Q: What does LAK on r2SCAN geometries give for an O atom (bonded to 2 In, 1 Ga and 1 Zn; 2.81 Å from the defect) at an O vacancy holding two H (charge +2; as one H on metal and a hydroxyl; the missing O was bonded to 2 In and 1 Zn; nearest metals In at 2.0 Å, In at 2.3 Å, Zn at 2.7 Å, Ga at 3.4 Å and Ga at 3.6 Å) in amorphous InGaZnO₄ (a-InGaZnO₄) (remark: such values missed their lab check; a learned potential made the glass; the structure isn't a minimum in HSE06)?
A: The ¹⁷O QCC (C_Q) is 2.85 MHz.